DFT results

TlZnSbSe3 (P21/m); r2SCAN+rVV10; volume per atom 28.1 Å³/atom